Within r²SCAN, Sc₂CuAl₃ intermetallic (R3̄m) is found to have a work of adhesion to Al(111) by r2SCAN of 2.17 J/m² and a wetting ratio with Al(111) by r2SCAN of 1.149.